Relaxed structures from a DFT study of interstitial H near the interface of Al2O3 on In0.5Ga0.5As(110)

They can include metastable forms and reference structures, such as a clean host or a free molecule. Learned potentials proposed many of the starting structures, and made any amorphous part.

A periodic cell (Al60As54Ga30H5In24O90, charge -1), relaxed in r2SCAN:
263
Lattice="11.849 0 0 0 12.4576 0 0.4713 -0.3127 30.4117" pbc="T T T"
As 1.543 4.075 0.236
As 1.518 8.175 0.229
As 7.313 8.268 0.165
As 7.666 4.191 0.382
As 1.485 12.354 0.361
Ga 2.985 6.126 0.544
Ga 8.851 6.448 0.609
Ga 8.896 2.022 0.666
Ga 8.87 10.048 0.728
Ga 2.599 2.015 0.937
Ga 2.589 10.241 0.9
As 7.641 12.289 0.861
H 8.487 12.309 2.114
In 0.117 4.085 2.428
In 6.008 4.126 2.47
In 0.175 8.176 2.475
In 5.998 8.171 2.456
In 11.883 12.351 2.545
As 4.37 2.05 2.633
As 4.354 6.137 2.616
As 10.334 6.165 2.564
As 4.311 10.192 2.647
As 10.336 2.023 2.666
As 10.353 10.208 2.672
In 5.757 12.324 2.726
As 1.623 4.072 4.622
As 7.56 4.056 4.611
Ga 8.938 6.134 4.633
As 7.546 8.194 4.602
Ga 2.992 2.004 4.711
Ga 8.914 1.979 4.687
Ga 3.048 6.113 4.69
As 1.653 8.169 4.652
Ga 2.98 10.257 4.728
Ga 8.903 10.266 4.679
As 1.641 12.357 4.652
As 7.518 12.352 4.704
In 5.99 4.037 6.719
In 11.887 4.035 6.703
As 10.284 6.106 6.719
In 5.977 8.181 6.708
In 11.876 8.183 6.695
As 10.292 10.273 6.726
In 11.897 12.348 6.726
As 4.369 1.972 6.775
As 10.287 1.956 6.755
As 4.385 6.103 6.758
As 4.381 10.264 6.765
In 5.968 12.351 6.807
Ga 2.99 1.966 8.834
Ga 8.953 1.952 8.842
As 1.619 4.032 8.806
As 7.584 4.021 8.813
Ga 2.997 6.103 8.795
Ga 8.945 6.102 8.805
As 1.631 8.181 8.773
As 7.588 8.181 8.789
Ga 3.003 10.253 8.814
Ga 8.945 10.265 8.795
As 1.64 12.335 8.813
As 7.581 12.34 8.866
As 4.403 6.086 10.821
In 5.965 -0.114 10.931
As 4.364 1.947 10.903
As 10.297 1.94 10.934
In 5.984 4 10.893
In 11.907 4.009 10.918
As 10.308 6.09 10.886
In 5.995 8.16 10.871
In 11.904 8.18 10.863
As 4.41 10.24 10.851
As 10.294 10.257 10.86
In 11.914 12.327 10.907
Ga 3.071 6.09 12.878
Ga 8.901 6.058 12.931
As 1.708 8.168 12.896
Ga 3.113 10.23 12.943
Ga 8.852 10.281 12.87
As 7.499 -0.111 13.044
Ga 3.065 1.934 13.019
Ga 8.921 1.923 13.014
As 1.713 4.016 12.966
As 7.53 3.999 13.012
As 7.559 8.147 12.971
As 1.729 12.289 12.951
In 11.799 8.164 14.829
As 10.317 6.031 14.948
As 10.24 10.224 14.85
In 11.866 12.25 14.918
As 10.434 1.933 14.999
As 4.337 6.096 14.986
As 4.484 10.254 15.026
As 4.437 1.937 15.136
In 11.987 4.012 15.05
In 5.997 8.128 15.097
In 5.979 4.034 15.164
In 6.166 -0.102 15.358
Ga 2.552 6.36 16.682
Ga 2.768 9.953 16.759
Ga 8.951 10.239 16.946
As 1.688 12.235 16.95
Ga 2.826 1.967 17.005
As 7.92 3.792 16.981
Ga 8.987 6 17.028
As 1.074 8.219 17.097
As 7.591 8.059 17.21
Ga 9.582 1.684 17.328
As 1.48 4.168 17.306
As 7.789 -0.084 17.447
O 3.591 6.696 18.246
H 3.535 9.517 18.169
H 7.175 3.89 18.294
O 10.383 10.016 18.303
O 10.727 2.816 18.437
O 9.997 5.56 18.819
O 3.446 1.508 18.87
O 10.535 0.5 18.976
Al 11.331 4.41 18.993
O 5.071 4.173 19.084
Al 11.06 11.369 19.205
Al 2.169 0.176 19.285
Al 3.911 5.422 19.394
Al 3.925 8.047 19.361
O 5.328 9.146 19.55
Al 7.122 8.53 19.666
O 0.869 11.229 19.749
O 8.839 7.713 19.84
Al 9.818 9.157 19.77
O 8.151 9.941 19.787
Al 11.196 1.849 19.945
Al 4.111 2.774 19.927
O 6.382 11.638 20.111
O 1.157 1.408 20.233
O 2.876 4.186 20.159
Al 9.073 6.088 20.244
O 3.31 11.319 20.179
O 5.987 2.351 20.328
O 2.367 8.443 20.294
Al 6.317 4.08 20.363
O 0.83 5.817 20.432
O 4.639 6.704 20.399
Al 4.98 10.68 20.366
O 7.426 5.452 20.522
Al 1.988 10.164 20.529
O 11.091 3.667 20.67
O 11.346 8.599 20.703
Al 6.388 0.754 20.805
O 10.177 10.829 20.788
Al 0.891 7.489 20.907
Al 8.195 11.274 20.874
O 8.125 0.613 21.116
Al 1.776 4.702 21.438
O 6.813 8.048 21.44
O 3.645 2.253 21.63
Al 5.982 6.438 21.553
O 10.681 1.251 21.654
Al 1.966 1.856 21.731
O 5.45 4.617 21.817
O 9.952 6.024 21.834
O 5.186 0.413 22.003
Al 11.257 10.025 22.004
O 1.269 10.014 22.137
O 5.031 10.186 22.102
Al 10.398 4.304 22.177
Al 9.011 1.521 22.277
O 1.252 3.271 22.444
O 7.838 10.652 22.526
O 8.96 3.288 22.569
Al 6.58 9.371 22.611
O 2.721 5.474 22.714
O 0.68 7.201 22.734
O 1.529 0.548 22.868
Al 4.947 2.017 22.939
Al 11.577 0.49 22.963
Al 10.728 7.251 22.994
O 5.281 6.64 23.143
O 10.45 8.973 23.191
Al 4.741 11.62 23.161
O 6.692 2.155 23.297
Al 4.437 5.057 23.322
O 11.146 11.333 23.326
O 11.32 4.518 23.649
Al 2.013 9.646 23.695
O 9.039 0.586 23.806
O 3.016 8.215 23.802
Al 2.073 6.66 23.911
O 4.424 3.43 24.045
Al 7.698 3.413 23.973
O 3.175 10.986 24.084
O 4.203 0.767 24.18
O 11.386 1.69 24.25
Al 0.659 3.119 24.21
O 6.217 8.775 24.213
O 6.165 11.636 24.166
Al 7.931 11.624 24.216
Al 2.419 0.554 24.433
Al 4.642 7.667 24.396
O 6.954 4.8 24.604
O 10.231 6.781 24.616
Al 10.76 10.134 24.63
O 2.167 2.254 24.872
O 3.708 6.037 24.898
O 0.713 9.633 24.855
O 8.939 10.404 25.037
Al 9.836 1.547 25.1
Al 11.343 5.403 25.231
O 8.874 3.011 25.282
O 1.03 6.431 25.395
Al 5.681 0.304 25.49
Al 3.761 2.793 25.547
O 12.195 3.897 25.782
O 7.449 0.241 25.906
Al 6.671 8.501 25.91
O 2.044 -0.19 25.999
Al 3.226 10.952 25.959
O 7.642 7.012 26.062
Al 6.946 5.324 26.249
Al 9.39 7.064 26.167
O 4.995 8.012 26.152
O 4.844 11.364 26.343
O 4.951 1.719 26.386
O 10.901 10.33 26.437
O 2.67 9.392 26.473
Al 3.897 5.58 26.62
O 3.057 3.998 26.689
O 10.316 5.68 26.74
Al 0.761 9.742 26.709
O 10.069 1.486 26.801
Al 9.072 10.145 26.836
O 7.163 9.822 26.963
Al 9.036 3.042 27.138
O 5.475 5.304 27.086
Al 1.377 3.71 27.204
Al 1.282 6.759 27.164
O 9.508 8.404 27.31
Al 3.842 8.457 27.435
O 7.838 4.361 27.454
O 3.001 6.872 27.479
Al 7.796 0.342 27.639
O 12.191 8.172 27.59
Al 5.748 10.676 27.746
Al 1.673 0.342 27.766
O 1.041 2.115 27.8
H 1.388 10.718 27.872
O 0.799 5.248 27.972
O 8.995 11.534 27.987
O 11.822 -0.038 28.072
O 7.919 2.006 28.11
Al 4.859 1.218 28.169
Al 11.177 1.698 28.213
O 6.184 -0.138 28.314
O 3.308 0.508 28.304
O 10.447 3.467 28.282
Al 10.896 5.169 28.345
O 4.703 9.52 28.471
Al 6.89 3.37 28.723
Al 10.722 8.278 28.654
O 5.379 2.618 29.011
Al 10.514 11.671 28.956
O 10.508 6.588 29.348
O 10.561 9.895 29.484
O 10.342 0.945 29.651
H 4.531 5.829 29.812

A periodic cell (Al60As54Ga30H5In24O90, net moment 1 μB), relaxed in r2SCAN:
263
Lattice="11.849 0 0 0 12.4576 0 0.4713 -0.3127 30.4117" pbc="T T T"
As 1.66 4.149 0.137
As 7.35 8.274 0.17
As 1.649 -0.004 0.321
As 1.751 8.279 0.286
As 7.813 4.15 0.421
Ga 3.158 6.157 0.467
Ga 9.073 1.905 0.64
Ga 8.883 6.462 0.651
Ga 8.934 10.036 0.714
As 7.724 12.29 0.796
Ga 2.776 2.12 0.858
Ga 2.814 10.393 0.902
H 8.541 12.3 2.073
In 0.233 4.148 2.355
In 6.13 4.185 2.5
In 0.213 8.219 2.541
In 6.078 8.226 2.471
In 0.18 12.367 2.508
As 10.497 2.043 2.621
As 4.462 2.144 2.625
As 4.444 6.187 2.584
As 10.406 6.188 2.564
As 10.429 10.267 2.643
In 5.87 -0.017 2.717
As 4.45 10.289 2.683
As 1.733 -0.041 4.64
As 1.695 4.135 4.579
As 7.662 4.108 4.631
Ga 9.027 6.186 4.65
As 7.641 8.251 4.594
As 7.619 -0.03 4.687
Ga 9.021 2.036 4.654
Ga 3.069 2.072 4.698
Ga 3.128 6.167 4.668
As 1.757 8.239 4.671
Ga 3.075 10.333 4.74
Ga 8.991 10.332 4.665
In 0.126 -0.039 6.712
As 10.375 2.03 6.727
In 0.121 4.109 6.681
In 6.067 4.098 6.728
As 4.465 6.167 6.733
As 10.371 6.18 6.726
In 6.063 8.242 6.699
In 0.113 8.257 6.713
As 10.372 10.342 6.712
In 6.051 -0.027 6.79
As 4.441 2.041 6.761
As 4.478 10.332 6.752
As 1.716 -0.048 8.794
As 7.656 -0.038 8.848
Ga 3.065 2.04 8.832
Ga 9.023 2.032 8.818
As 1.698 4.108 8.783
As 7.654 4.098 8.817
Ga 3.072 6.179 8.778
Ga 9.018 6.177 8.813
As 1.71 8.258 8.788
As 7.662 8.253 8.779
Ga 3.081 10.331 8.787
Ga 9.014 10.34 8.782
As 4.458 6.166 10.816
As 4.482 10.325 10.804
As 10.36 10.335 10.843
In 6.036 -0.028 10.92
In 11.971 -0.046 10.879
As 4.432 2.03 10.907
As 10.367 2.03 10.901
In 6.051 4.092 10.901
In 11.979 4.092 10.895
As 10.378 6.171 10.894
In 6.055 8.235 10.854
In 11.971 8.26 10.879
Ga 8.911 10.354 12.85
As 1.759 -0.087 12.932
Ga 3.11 6.172 12.873
As 1.758 8.257 12.92
Ga 3.157 10.321 12.867
As 7.587 -0.011 13.019
Ga 3.11 2.006 13.018
Ga 8.979 2.032 12.976
As 1.763 4.092 12.954
As 7.605 4.11 13.018
Ga 8.995 6.17 12.962
As 7.615 8.23 12.954
In 11.849 -0.115 14.868
In 11.938 8.325 14.949
As 10.259 10.29 14.857
As 4.574 10.389 14.875
As 10.451 2.044 14.979
In 12.038 4.097 15.042
As 4.378 6.163 14.98
As 10.43 6.169 14.997
In 6.002 8.214 15.042
In 6.002 4.086 15.135
As 4.45 1.999 15.153
In 6.226 -0.006 15.311
Ga 2.611 6.458 16.686
Ga 3.021 10.319 16.738
As 1.607 -0.087 16.919
Ga 8.908 10.268 16.921
Ga 2.797 2.034 17.014
As 7.919 3.833 16.986
Ga 9.013 6.024 17.007
As 7.567 8.062 17.168
As 1.382 8.491 17.151
Ga 9.595 1.764 17.307
As 1.499 4.263 17.316
As 7.803 -0.016 17.439
H 3.988 10.446 17.984
H 7.162 3.985 18.291
O 3.584 6.632 18.323
O 10.322 9.983 18.275
O 10.815 2.817 18.443
O 9.969 5.54 18.847
O 3.401 1.438 18.891
O 10.467 0.482 19.015
O 4.976 4.055 19.13
Al 11.339 4.436 19.084
Al 10.973 11.338 19.196
Al 2.1 0.13 19.282
Al 3.786 5.274 19.397
Al 3.855 7.835 19.578
Al 7.03 8.43 19.616
O 5.156 9.012 19.572
Al 9.731 9.093 19.711
O 8.039 9.861 19.671
O 0.781 11.173 19.726
O 8.753 7.652 19.873
Al 11.167 1.816 19.951
Al 4.019 2.672 19.984
O 6.257 11.548 20.059
O 2.766 4.07 20.22
Al 8.99 6.017 20.243
O 3.189 11.268 20.245
O 1.104 1.354 20.262
O 2.287 8.353 20.344
Al 4.845 10.598 20.323
O 5.933 2.287 20.406
Al 6.238 4.005 20.389
O 0.695 5.688 20.39
O 7.34 5.378 20.53
O 4.513 6.487 20.523
Al 1.873 10.096 20.532
Al 6.306 0.66 20.746
O 10.938 3.596 20.729
O 11.276 8.533 20.65
O 10.059 10.735 20.753
Al 8.084 11.177 20.761
Al 0.773 7.381 20.882
O 8.037 0.505 21.096
O 6.686 7.935 21.393
Al 1.643 4.598 21.478
Al 5.927 6.31 21.612
O 10.663 1.177 21.673
O 3.544 2.137 21.669
Al 1.855 1.773 21.791
O 5.437 4.489 21.912
O 9.815 5.918 21.86
Al 11.167 9.939 21.965
O 5.232 0.399 22.065
O 1.176 9.951 22.148
O 4.964 10.167 22.096
Al 9.003 1.389 22.217
Al 10.196 4.185 22.23
O 7.746 10.458 22.389
O 1.128 3.186 22.514
O 8.733 3.123 22.59
Al 6.435 9.234 22.559
O 2.606 5.431 22.692
O 0.55 7.064 22.691
O 1.411 0.481 22.948
Al 11.463 0.407 23.045
Al 4.82 1.962 22.99
Al 10.61 7.14 22.993
O 5.182 6.587 23.179
O 10.408 8.868 23.17
Al 4.749 11.592 23.222
Al 4.302 5.019 23.328
O 11.028 11.229 23.288
O 8.928 0.422 23.698
O 11.114 4.367 23.71
Al 1.955 9.651 23.711
O 2.872 8.164 23.821
O 6.442 1.95 23.885
Al 1.942 6.604 23.896
Al 7.947 11.37 23.938
O 4.265 3.406 24.038
Al 7.589 3.281 24.098
O 3.2 10.886 24.122
O 4.086 0.725 24.153
O 6.105 8.729 24.198
O 6.249 11.669 24.172
Al 0.454 2.978 24.293
O 11.172 1.539 24.36
Al 4.501 7.635 24.426
Al 2.343 0.547 24.474
O 6.949 4.752 24.631
O 10.091 6.695 24.609
Al 10.711 10.028 24.592
O 2.048 2.221 24.945
O 3.572 5.997 24.885
O 0.68 9.664 24.899
O 8.87 10.273 24.946
Al 9.493 1.257 25.219
Al 11.202 5.317 25.249
Al 5.976 0.632 25.28
O 8.818 2.902 25.337
O 0.869 6.379 25.359
Al 3.682 2.774 25.57
O 12.063 3.822 25.852
Al 6.506 8.499 25.926
O 2.066 -0.206 26.034
O 7.713 0.452 25.95
Al 3.339 11.013 25.961
O 7.495 7.007 26.081
Al 9.246 7.023 26.144
O 4.779 8.162 26.158
O 5.011 1.807 26.337
Al 6.842 5.298 26.264
O 4.939 11.511 26.285
O 10.774 10.311 26.375
Al 3.765 5.58 26.613
O 2.971 3.961 26.727
O 10.175 5.64 26.754
O 2.514 9.71 26.789
Al 0.661 9.934 26.759
Al 8.976 10.097 26.77
O 10.076 1.394 26.873
O 7.135 9.829 26.898
O 5.355 5.372 27.043
Al 8.979 3.048 27.139
Al 1.165 6.794 27.1
Al 1.302 3.659 27.242
O 9.439 8.364 27.27
O 2.872 6.901 27.369
O 7.732 4.311 27.47
O 12.149 8.257 27.583
Al 3.674 8.56 27.622
Al 7.927 0.345 27.715
Al 5.771 10.761 27.666
Al 1.761 0.318 27.794
O 0.934 1.966 27.812
O 0.719 5.259 27.936
O 0.505 11.455 27.958
O 9.071 11.46 27.974
Al 4.957 1.225 28.084
Al 11.076 1.842 28.233
O 6.287 -0.101 28.289
O 3.385 0.57 28.254
O 8.035 1.996 28.262
O 10.395 3.493 28.305
Al 10.838 5.2 28.341
O 4.773 9.624 28.457
Al 10.652 8.245 28.601
Al 6.945 3.328 28.839
Al 10.725 11.47 28.768
O 5.423 2.583 29.035
H 2.606 8.467 29.102
O 10.502 6.6 29.347
O 10.697 0.697 29.499
O 10.584 9.801 29.482
H 4.683 5.888 29.721

A periodic cell (Al60As54Ga30H5In24O90, net moment 1 μB), relaxed in r2SCAN:
263
Lattice="11.849 0 0 0 12.4576 0 0.4713 -0.3127 30.4117" pbc="T T T"
As 7.324 8.423 0.147
As 1.624 4.17 0.193
As 1.616 0.129 0.312
As 7.603 4.385 0.449
Ga 3.186 6.065 0.523
Ga 9.114 2.345 0.646
Ga 8.8 6.571 0.625
As 1.885 8.334 0.597
As 7.833 0.058 0.715
Ga 8.889 10.201 0.658
Ga 2.812 2.189 0.916
Ga 2.815 10.593 0.931
H 8.735 0.16 1.928
In 0.218 4.23 2.435
In 6.062 8.323 2.447
In 0.119 0.064 2.499
As 10.366 6.274 2.53
In 5.996 0.046 2.607
In 6.056 4.286 2.571
As 4.402 6.299 2.649
In 0.127 8.331 2.607
As 10.398 10.398 2.601
As 4.49 2.175 2.667
As 10.447 2.188 2.728
As 4.458 10.408 2.683
As 1.697 0.052 4.63
As 1.706 4.22 4.622
Ga 9.012 6.277 4.642
As 7.627 8.344 4.58
As 7.626 0.054 4.679
Ga 3.068 2.138 4.716
Ga 9.022 2.124 4.738
As 7.651 4.199 4.653
Ga 3.086 6.272 4.716
As 1.718 8.343 4.68
Ga 3.052 10.439 4.732
Ga 8.989 10.425 4.654
In 0.112 0.036 6.719
In 0.111 4.181 6.706
In 6.054 4.182 6.742
As 10.359 6.253 6.723
In 6.057 8.326 6.693
In 11.94 8.338 6.734
As 4.46 10.408 6.744
As 10.355 10.42 6.714
In 6.049 0.039 6.77
As 4.441 2.111 6.775
As 10.367 2.106 6.801
As 4.455 6.256 6.755
As 1.71 0.012 8.797
As 7.638 0.023 8.849
Ga 3.062 2.099 8.841
As 1.697 4.171 8.8
As 7.642 4.16 8.832
Ga 3.064 6.245 8.797
Ga 9.008 6.236 8.812
As 1.7 8.321 8.796
As 7.655 8.316 8.776
Ga 3.072 10.392 8.787
Ga 9.001 10.407 8.784
Ga 9.01 2.091 8.864
As 4.452 6.216 10.83
As 4.475 10.369 10.805
As 10.351 10.383 10.846
In 6.029 0.014 10.923
In 11.966 0 10.881
As 4.429 2.075 10.916
As 10.361 2.076 10.932
In 6.042 4.14 10.914
In 11.973 4.139 10.905
As 10.372 6.217 10.894
In 6.051 8.281 10.852
In 11.961 8.309 10.887
As 1.756 -0.058 12.934
Ga 3.103 6.205 12.88
As 1.752 8.289 12.926
Ga 3.153 10.351 12.867
Ga 8.907 10.385 12.854
As 7.582 0.018 13.025
Ga 3.108 2.033 13.024
Ga 8.972 2.062 12.991
As 1.762 4.122 12.96
As 7.601 4.142 13.029
Ga 8.994 6.202 12.964
As 7.612 8.259 12.953
In 11.845 -0.104 14.867
As 10.256 10.303 14.862
As 4.576 10.405 14.872
As 10.451 2.059 14.979
In 12.039 4.11 15.044
As 4.371 6.178 14.985
As 10.439 6.186 14.996
In 5.997 8.227 15.037
In 11.945 8.347 14.965
In 5.99 4.1 15.136
As 4.447 2.007 15.161
In 6.23 0.006 15.32
Ga 2.606 6.454 16.692
Ga 3.037 10.328 16.741
As 1.599 -0.096 16.919
Ga 8.913 10.263 16.928
Ga 2.793 2.018 17.018
As 7.914 3.838 16.981
Ga 9.022 6.021 16.998
As 7.571 8.057 17.155
As 1.399 8.498 17.166
Ga 9.577 1.778 17.287
As 1.498 4.25 17.322
As 7.809 -0.016 17.45
H 4.012 10.479 17.981
H 7.173 3.987 18.294
O 3.584 6.601 18.325
O 10.327 9.952 18.28
O 10.812 2.776 18.441
O 9.979 5.508 18.843
O 3.399 1.407 18.889
O 10.457 0.439 19.047
O 4.979 4.017 19.122
Al 11.339 4.394 19.078
Al 10.981 11.303 19.203
Al 2.1 0.099 19.28
Al 3.786 5.234 19.389
Al 3.86 7.798 19.582
Al 7.036 8.399 19.598
O 5.156 8.979 19.561
Al 9.739 9.055 19.713
O 8.049 9.826 19.675
O 0.79 11.136 19.723
O 8.758 7.613 19.859
Al 11.161 1.777 19.957
Al 4.026 2.633 19.984
O 6.269 11.512 20.052
O 2.776 4.03 20.224
Al 8.998 5.98 20.238
O 3.194 11.238 20.248
O 1.102 1.319 20.261
Al 4.851 10.569 20.308
O 5.937 2.243 20.388
Al 6.246 3.959 20.373
O 0.711 5.652 20.405
O 2.297 8.318 20.353
O 7.347 5.335 20.524
O 4.518 6.444 20.519
Al 1.881 10.063 20.532
Al 6.317 0.622 20.742
O 10.934 3.559 20.726
O 11.279 8.486 20.662
O 10.07 10.694 20.762
Al 8.103 11.149 20.757
Al 0.786 7.344 20.889
O 8.045 0.472 21.106
O 6.691 7.892 21.37
Al 1.658 4.559 21.485
Al 5.941 6.26 21.59
O 10.666 1.148 21.693
O 3.549 2.089 21.669
Al 1.857 1.732 21.788
O 5.447 4.433 21.901
O 9.821 5.882 21.858
Al 11.171 9.899 21.975
O 5.249 0.358 22.065
O 1.18 9.913 22.148
O 4.978 10.133 22.082
Al 9.006 1.356 22.233
Al 10.198 4.147 22.23
O 7.764 10.424 22.383
O 1.136 3.147 22.514
Al 6.453 9.203 22.523
O 8.731 3.091 22.599
O 2.627 5.38 22.706
O 0.567 7.025 22.701
O 1.409 0.446 22.95
Al 4.824 1.911 22.992
Al 10.625 7.1 22.985
Al 11.461 0.37 23.062
O 5.204 6.524 23.162
O 10.413 8.826 23.18
Al 4.759 11.549 23.223
Al 4.328 4.959 23.326
O 11.036 11.187 23.305
O 8.934 0.384 23.714
O 11.124 4.326 23.705
Al 1.966 9.6 23.704
O 2.893 8.116 23.805
O 6.448 1.902 23.889
Al 1.962 6.557 23.899
Al 7.959 11.328 23.934
O 4.272 3.353 24.042
O 4.085 0.671 24.144
Al 7.586 3.241 24.108
O 3.213 10.826 24.112
O 6.131 8.682 24.155
O 6.262 11.629 24.177
Al 0.459 2.936 24.29
O 11.176 1.5 24.379
Al 4.527 7.583 24.377
Al 2.343 0.518 24.471
O 6.892 4.689 24.642
O 10.115 6.643 24.6
Al 10.719 9.985 24.606
O 2.057 2.189 24.949
O 3.592 5.964 24.906
O 0.683 9.589 24.893
O 8.878 10.226 24.949
Al 9.489 1.227 25.243
Al 11.223 5.273 25.246
Al 6.005 0.598 25.283
O 8.816 2.875 25.345
O 0.902 6.336 25.373
Al 3.689 2.733 25.578
O 12.081 3.789 25.842
Al 6.559 8.441 25.865
Al 3.336 10.979 25.949
O 2.063 -0.254 26.013
O 7.716 0.426 25.975
O 7.516 6.941 26.043
Al 9.262 6.957 26.127
O 4.844 8.064 26.098
O 5.01 1.747 26.337
Al 6.836 5.247 26.275
O 4.946 11.418 26.284
O 10.791 10.268 26.406
Al 3.778 5.546 26.638
O 2.979 3.931 26.736
O 2.563 9.598 26.728
Al 0.703 9.833 26.737
O 10.207 5.601 26.754
Al 8.957 10.039 26.765
O 10.056 1.374 26.898
O 7.123 9.749 26.892
O 5.366 5.356 27.092
Al 1.184 6.729 27.114
Al 8.983 2.993 27.163
Al 1.302 3.593 27.234
O 9.442 8.307 27.234
O 7.736 4.269 27.468
O 2.898 6.9 27.453
Al 3.771 8.491 27.457
O 12.168 8.186 27.593
Al 5.763 10.683 27.675
Al 1.756 0.243 27.811
Al 7.942 0.301 27.753
O 0.945 1.914 27.801
O 0.739 5.204 27.948
O 0.66 11.245 27.923
O 9.061 11.386 27.941
Al 4.958 1.152 28.086
O 3.403 0.453 28.222
O 6.285 -0.177 28.293
Al 11.078 1.761 28.296
O 8.01 1.967 28.291
O 10.408 3.449 28.303
Al 10.847 5.148 28.349
O 4.732 9.521 28.442
Al 10.631 8.186 28.578
Al 10.805 11.322 28.595
Al 6.912 3.306 28.841
O 5.397 2.528 29.028
O 10.943 0.421 29.34
O 10.492 6.559 29.339
O 10.591 9.729 29.441
H 4.66 5.937 29.754
H 1.458 8.21 29.805
